Calculated properties

Compound & Space group & Case & Method & Remark & Result \\
\hline
SrMg$_4$La$_5$ & P4/mmm, No. 123 & Zr$_{La}$ (8-fold site), 1 in every 20 substituted & DFT-PBEsol & - & DOS near E$_F$ (about ±0.4 eV) 1.146 states/eV per atom \\
Co$_2$AuCuSn$_4$ (10$\bar{1}$0) surface & P$\bar{3}$m1, No. 164 & 3.5 Å thin film & DFT (r2SCAN) & doubtful & magnetic moment per atom 0.47 μB per atom \\